Compound	Symmetry	Method	Heat of formation [eV per atom]
AgBiF4	Cmmm	PBEsol	-1.83